VMoF6 in R-3 / PBEsol / highest spin moment of any atom: 2.326 μ_B